Computed values

formula & case & theory & length of the new Si-Si bond in the product [Å] \\
\hline
Si(111):H (one H per top-layer Si) & reaction Si-H* + SiH(NMe2)3 → Si-SiH(NMe2)2* + HNMe2 (ligand exchange on a hydrogen-ended surface), lateral cell size 1.15 nm² & r²SCAN+rVV10 & 2.36 \\